Simulation summary

rev-vdW-DF2//r2SCAN+rVV10 gives N-adsorbed Cu(110) (θ = 5.6 N/nm², initially adsorbate-free surface) (0.72 nm² supercell) (remark: a rebuilt layer, which a real surface needn't reach; r2SCAN+rVV10 missed its lab check on level shifts) a Φ of 5.33 eV and a work-function difference, modified minus unmodified surface of 0.60 eV.